DFT results

FeTi2S4 [C2/m, No. 12]; PBEsol; density of states within about 0.2 eV of the Fermi level 0.549 states/eV per atom
monoclinic HfO2 [P2_1/c, No. 14], +1.5% uniaxial strain along [010]; PBE; mean electron mass 1.27 m_e
Ta2WPtSi4 [Pm, No. 6], +1.5% uniaxial strain along [010]; PET-OMAD-S (machine-learned potential); energy relative to the unstrained cell 1.101 meV/atom; uniaxial stress, positive in tension 1.565 GPa
BaCuNiAs2 [I-4m2]; PBE; lattice constant a 4.212 Å; lattice constant c 11.74 Å; density 6.531 g/cm³; mean distance to the nearest neighbour 2.628 Å
ordered LiGa0.5Al0.5O2 [C2/m, No. 12], +2% biaxial strain in the (001) plane, other dimensions held; PBE0@PBE; calculated band gap 6.70 eV
Fe2RhCo [Fm-3m, No. 225]; PBE; density of states within about 0.2 eV of the Fermi level 0.890 states/eV per atom; mean Fermi velocity 2.995 10⁵ m/s; spin polarisation near the Fermi level -69.84 %; largest spin moment on one atom 2.970 μB
Nb2WCN2 [P3m1]; PBE; lattice constant a 2.949 Å; lattice constant c 8.640 Å; density 10.46 g/cm³; mean distance to the nearest neighbour 2.206 Å; shortest distance from Nb to its first shell of neighbours 2.215 Å; longest distance from Nb to its first shell of neighbours 2.279 Å
Mg2GeO2Se2 [Cm, No. 8]; PET-OMAD-S (machine-learned potential); volume 20.0 Å³/atom